HSE06 run on BeO [F4̄3m, no. 216] finished: calculated band gap = 8.68 eV; vs expt.: BeO (P63mc): band gap 10.6 eV
r2SCAN run on PbPdF6 [R-3] finished: density = 5.75 g/cm³, energy above competing phases = 16 meV/atom, cohesive energy = 3.44 eV/atom
an optimally tuned hybrid with spin-orbit coupling run on Sn₂CdCaO₆ [R3, no. 146] finished: calculated band gap = 4.28 eV
r2SCAN run on Pb₁₇Hg₂₄Se₁₁ [P4/mmm, no. 123] finished: formation energy = -0.26 eV per atom
PBEsol, harmonic run on Bi₂CsClF₆ [Imm2, no. 44] finished: lowest optical phonon at Γ (negative if imaginary) by PBEsol = 20 cm⁻¹, highest phonon at Γ without the LO shift by PBEsol = 452 cm⁻¹, lowest phonon among the waves that double the cell (negative if imaginary) by PBEsol = -14 cm⁻¹, most imaginary phonon (negative, or 0 if there is none) by PBEsol = -14 cm⁻¹, top of the phonon spectrum by PBEsol = 492 cm⁻¹
G₀W₀@r2SCAN run on ordered BiBr₁.₅Cl₁.₅ [P3̄, no. 147] finished: calculated excess of the least direct gap over the band gap by G0W0, before the exciton = 0.03 eV
r2SCAN run on Al₂BeC₂ [P6₃/mmc, no. 194] finished: density = 2.85 g/cm³, energy above competing phases = 131 meV/atom, cohesive energy = 5.35 eV/atom
r2SCAN run on MoVH₄ [P4/mmm, no. 123] finished: magnetic moment = 0.00 μB per atom